Computed values

At the hybrid DFT (HSE06) level, a Hf atom (bonded to 6 O at 2.05 to 2.39 Å; 2.0 Å from the defect's centre; 6.3 Å into the monoclinic HfO2 from the other interface) at an O vacancy (charge 0; 5.9 Å into the monoclinic HfO2 from the interface) in a stack of monoclinic HfO₂(001) film on an amorphous SiO₂ substrate (remark: one small model of the interface) shows a hafnium partial atomic charge (IAO scheme, ground state) of 1.31 e.